{"formula": "dissociation of adsorbed SiHCl3 into adsorbed SiHCl2 and Cl on the Si/Ti-terminated Ti5Si3(0001) surface", "xc": "harmonic transition-state theory on optB88-vdW//rev-vdW-DF2", "remark": "the same calculation in rev-vdW-DF2 missed its lab check on barriers; the program warned about an electronic state; the saddle has no imaginary mode on a rigid slab; the barrier may be too low, as DFT didn't follow the whole path; it probably has a faster way to split", "log10 of the forward rate coefficient in s⁻¹ at 200 °C": 12.6, "log10 of the forward rate coefficient in s⁻¹ at 300 °C": 12.7, "log10 of the forward rate coefficient in s⁻¹ at 400 °C": 12.8, "log10(k_rev/s⁻¹) at 300 °C, per site at unit coverages": -3.4}